Simulation summary

Formula & Space group & Theory & Modulus of rigidity [GPa] & E [GPa] \\
\hline
Be$_4$MgSe$_2$S$_3$ & Cmc2$_1$ & r²SCAN+rVV10 & 47 & 118 \\
potassium calcium gold arsenide (KCaAu$_2$As$_2$) & P-3m1 & r²SCAN & 24 & 61 \\